First-principles data

crystal	system	theory	principal ¹⁴N hyperfine value (smallest in size) [MHz]	principal ¹⁴N hyperfine value (middle in size) [MHz]	principal ¹⁴N hyperfine value (largest in size) [MHz]	core-polarization part of the isotropic ¹⁴N hyperfine coupling [MHz]
2H-aluminum nitride	Ge-Ti pair (Ge_{Al}–Ti_{Al}), charge -1, spin 1/2, about Cs symmetry, nucleus: N with 3 Al at 1.80 to 2.00 Å and 1 Ti at 1.88 Å, 1.88 Å from the atom with the most spin	hybrid DFT (HSE06)	-3.60	-3.72	-4.87	1.16
wurtzite gallium nitride	Ca-Zn pair (Ca_{Ga}–Zn_{Ga}), charge -1, spin 1/2, about Cs symmetry, nucleus: N with 3 Ga at 1.91 to 1.92 Å and 1 Zn at 2.00 Å, 3.11 Å from the atom with the most spin, mean of 2 alike	hybrid DFT (HSE06)	0.44	0.52	4.75	-1.28